Computed values

Calculations on a neutral As antisite on the Si site (site 2 of 3) in a sheet of SiAs (silicon arsenide) (36-atom host supercell, As-rich regime) with DFT-HSE06 (remark: doubtful: it includes the strain energy of another functional's geometry) yield a formation energy of 1.14 eV.
Calculations on a neutral Ge vacancy in HfGeO4 (P4/nbm) (48-atom cell, from the pure elements) with optB88-vdW (remark: doubtful: it includes the strain energy of another functional's geometry) yield a formation energy of 10.28 eV.
With DFT (LDA), we obtain for a neutral Ni antisite on the Ru site in tetragonal RuPt2NiAl4 (I4/mmm) (vs. pure elements, 32 atoms/cell) (remark: doubtful: it includes the strain energy of another functional's geometry) a formation energy of 0.56 eV.
Calculations on a neutral Cl antisite on the Pb site in trigonal La2PbCl2 (P-3m1) (vs. pure elements, 30 atoms/cell) with r2SCAN+D3(BJ) yield a formation energy of -0.99 eV.
With r2SCAN+D3(BJ), we obtain for a neutral Te vacancy (next to 2 Zn) in Cd2SnZn2Te5 (Cm) (30-atom cell, from the pure elements) a formation energy of 0.78 eV.
Calculations on a neutral Mn antisite on the Y site in cubic YMnCo4 (F-43m) (vs. pure elements, 24 atoms/cell) with DFT-HSE06 (remark: doubtful: it includes the strain energy of another functional's geometry) yield a formation energy of -0.35 eV.
With DFT-r2SCAN, we obtain for a neutral Ir vacancy (next to 2 Co, 8 Ir and 2 Ni) in Ir6CoNi (C2/m) (32-atom cell, from the pure elements) (remark: doubtful: it includes the strain energy of another functional's geometry) a formation energy of 2.20 eV.
With DFT-r2SCAN, we obtain for the neutral In vacancy in tetragonal Sc2InN3 (P4/mmm) (vs. pure elements, 48 atoms/cell) a formation energy of 4.92 eV.
Calculations on a neutral Rh antisite on the Ga site (site 1 of 3) in tetragonal HfRh4Ga3 (P4/mmm) (vs. pure elements, 32 atoms/cell) with r2SCAN+SOC yield a formation energy of 2.07 eV.
Calculations on the neutral O vacancy in trigonal CdGeTeO6 (P312) (vs. pure elements, 27 atoms/cell) with DFT-PBEsol yield a formation energy of 2.58 eV.
Calculations on neutral C in an interstitial position in trigonal Hf6VSb2 (P31m) (vs. pure elements, 27 atoms/cell) with DFT-PBEsol yield a formation energy of -0.81 eV.
Calculations on the neutral Ta vacancy in cubic Ta3Pd (Pm-3n) (32-atom host supercell, Pd-rich regime) with DFT-PBEsol yield a formation energy of 2.36 eV.
With DFT-r2SCAN, we obtain for the neutral Fe vacancy in tetragonal Fe2Co (I4/mmm) (27-atom host supercell, Co-rich regime) a formation energy of 2.55 eV.
Calculations on a neutral C vacancy (next to 4 Ta and 1 Ti) in Ta3TiC3Si (Cm) (24-atom cell, from the pure elements) with DFT-r2SCAN (remark: doubtful: it includes the strain energy of another functional's geometry) yield a formation energy of 1.77 eV.
With DFT-r2SCAN, we obtain for the neutral O vacancy (site 2 of 5) in orthorhombic TaVO5 (Pmc21) (vs. pure elements, 28 atoms/cell) a formation energy of 5.34 eV.
With PET-MAD-S 1.6+D3(BJ) (machine-learned potential), we obtain for the neutral Se vacancy (site 2 of 5) in trigonal Ga8Se5S3 (P3m1) (vs. pure elements, 48 atoms/cell) a formation energy of 3.12 eV.
Calculations on a neutral Te interstitial in InGeGaTe3 (P3m1) (24-atom cell, from the pure elements) with DFT (LDA) (remark: doubtful: it includes the strain energy of another functional's geometry) yield a formation energy of 2.48 eV.
Calculations on the neutral Sn vacancy (next to 4 S and 2 Se) in monoclinic Sn4S3Se4Te (Pm) (vs. pure elements, 24 atoms/cell) with r2SCAN-L (remark: doubtful: it includes the strain energy of another functional's geometry) yield a formation energy of 4.08 eV.
Calculations on the neutral Al vacancy (site 1 of 2) in monoclinic ZnAl4GeN6 (Cm) (vs. pure elements, 36 atoms/cell) with DFT-HSE06 (remark: doubtful: it includes the strain energy of another functional's geometry) yield a formation energy of 9.51 eV.
Calculations on neutral Cu in an interstitial position in trigonal Mg4CdZn3O8 (P3m1) (vs. pure elements, 48 atoms/cell) with DFT-r2SCAN yield a formation energy of 2.59 eV.
With DFT-r2SCAN, we obtain for a neutral Cu antisite on the Ga site in orthorhombic Cu2GaAlO4 (Pmma) (vs. pure elements, 32 atoms/cell) a formation energy of 3.32 eV.
With DFT-r2SCAN, we obtain for a neutral Ti antisite on the In site in L21 TiCu2In (vs. pure elements, 32 atoms/cell) a formation energy of 0.54 eV.
Calculations on a neutral Ru vacancy in Rb3NaRu2O8 (P-3m1) (42-atom cell, from the pure elements) with N12 (remark: doubtful: it includes the strain energy of another functional's geometry) yield a formation energy of 8.85 eV.
With DFT-PBEsol, we obtain for a neutral Pd vacancy (13-fold site) in Pd2Sn (P-62m) (27-atom cell, Sn-rich) a formation energy of 0.44 eV.
With WC, we obtain for the neutral S vacancy in monoclinic K2MoO3S (C2/m) (vs. pure elements, 28 atoms/cell) (remark: doubtful: it includes the strain energy of another functional's geometry) a formation energy of 3.27 eV.
With r2SCAN+SOC, we obtain for a neutral Ta-on-W antisite in Ta2WSi2 (P4/mbm) (30-atom cell, from the pure elements) a formation energy of -0.75 eV.
With BEEF-vdW, we obtain for the neutral C vacancy (next to 6 Nb) in trigonal HfNbCN (P3m1) (vs. pure elements, 32 atoms/cell) (remark: doubtful: it includes the strain energy of another functional's geometry) a formation energy of 0.92 eV.
Calculations on the neutral Ca vacancy (site 1 of 2) in tetragonal Ca3MgIn12 (P4/mmm) (vs. pure elements, 32 atoms/cell) with DFT-PBEsol (remark: doubtful) yield a formation energy of 1.95 eV.
With DFT-PBEsol, we obtain for a neutral Ba antisite on the Al site (5-fold site) in tetragonal BaAuAl6 (P4/mmm) (vs. pure elements, 32 atoms/cell) a formation energy of 1.54 eV.
Calculations on the neutral N vacancy (next to 1 Al, 2 Ga and 1 In) in tetragonal InGa5Al2N8 (P-4m2) (vs. pure elements, 32 atoms/cell) with DFT-PBEsol yield a formation energy of 3.40 eV.
With TM, we obtain for a neutral Te antisite on the Cd site in tetragonal Cd2HgSTe2 (I-4m2) (vs. pure elements, 30 atoms/cell) (remark: doubtful: it includes the strain energy of another functional's geometry) a formation energy of 2.16 eV.
Calculations on a neutral S-on-Se antisite (site 1 of 2) in Cd4SSe2Te (Pma2) (32-atom cell, from the pure elements) with r2SCAN+SOC (remark: doubtful: it includes the strain energy of another functional's geometry) yield a formation energy of -0.08 eV.